According to evGW0@PBEsol, chalcopyrite ZnSiN2 (2.5 GPa) has a computed energy gap of 4.77 eV.